First-principles data

Formula & Symmetry & Case & Functional & Remark & Substitution energy E_sub [eV] \\
\hline
LaInPo2 & Amm2 & Pb substituting for In, 1 in 6 & r2SCAN+rVV10+SOC & doubtful: it includes the strain energy of another functional's geometry & 0.6 \\
orthorhombic Y2RuNiGa4 & Amm2 & La on the Y site (La_Y) (next to 10 Ga and 3 Ni), 1/8 substitution & r2SCAN meta-GGA & - & 0.4 \\